Computed values

Crystal; Method; Remark; Result
decomposition of surface-bound Al(CH3)2 to surface-bound Al(CH3) and CH3 on aluminum-terminated Al3Ti(110); RPBE//rev-vdW-DF2; no saddle, as the path falls straight to the products; energy of the proposed path's top above the adsorbed reactant 0.04 eV
lone platinum (Pt) atom on free-standing monolayer h-BN with a six-atom vacancy (one ring) singly H-terminated at each of 6 rim atoms; RPBE on r2SCAN+rVV10 geometries; "the same calculation in r2SCAN+rVV10 missed its lab check; the highest hop lies on one face, not in the crossing"; "energy relative to the free atom (at the transition state for passing through) -0.75 eV; energy relative to an adatom on the pristine sheet (at the transition state for passing through) 0.27 eV"